Zn$_7$Al [P$\bar{6}$m2] | PET-MAD-S 1.6 (machine-learned potential) | lowest optical phonon at the zone centre (negative if imaginary): -35.00 cm⁻¹